First-principles data

crystal & space group & functional & remark & result \\
\hline
GaKPH & P3m1, No. 156 & r2SCAN+D4 & doubtful & hole conductivity effective mass (directional harmonic mean) 0.330 m_e \\
NaAuGeSe2 & P2/c & AM05 & - & hole conductivity effective mass (directional harmonic mean) 0.395 m_e \\
LuHTeSe & Pm, No. 6 & vdW-DF-cx & - & hole conductivity effective mass (directional harmonic mean) 0.298 m_e \\
PtLaSb & F$\bar{4}$3m, No. 216 & r²SCAN & - & hole conductivity effective mass (directional harmonic mean) 0.069 m_e; modulus of rigidity (Hill average) 27.58 GPa; VRH-averaged elastic modulus E 75.23 GPa; second-order elastic constant C$_{11}$ 161.5 GPa; second-order elastic constant C$_{12}$ 57.53 GPa \\
CsCuTe & P-6m2 & TASK & doubtful & hole conductivity effective mass (directional harmonic mean) 0.315 m_e \\
BaMgO2 & Pnma & EV93 & - & hole conductivity effective mass (directional harmonic mean) 1.488 m_e \\
B2Al2PAs3 & Cm & mTASK & - & hole conductivity effective mass (directional harmonic mean) 0.325 m_e \\
BiTlAuAgCl$_{6}$ & R3, No. 146 & DFT-LDA & doubtful & hole conductivity effective mass (directional harmonic mean) 4.219 m_e \\
YLa$_{3}$S$_{8}$ & P1, No. 1 & vdW-DF-C09 & - & hole conductivity effective mass (directional harmonic mean) 0.807 m_e \\
SnSi$_{5}$ & P3m1, No. 156 & mBEEF & - & hole conductivity effective mass (directional harmonic mean) 0.211 m_e \\
Tl3H2F & I4/mmm & r²SCAN & - & hole conductivity effective mass (directional harmonic mean) 0.470 m_e \\
Ba3BSbO3 & P63/mmc & r²SCAN & doubtful & hole conductivity effective mass (directional harmonic mean) 0.701 m_e \\